First-principles data

At the DFT (PBEsol) level, Hg6S2SeTe3 (P3m1, no. 156) shows an enthalpy of formation of -0.14 eV/atom.
At the DFT (r2SCAN) level, Hf3TiIr4 (Imm2, no. 44) shows an enthalpy of formation of -0.96 eV/atom.
At the DFT (PBEsol) level, GaAlPSb (Pmc2_1, no. 26) shows an enthalpy of formation of -0.25 eV/atom.
According to r2SCAN+D3(BJ), BiSAt (P2_1/m, no. 11) has an enthalpy of formation of -0.57 eV/atom.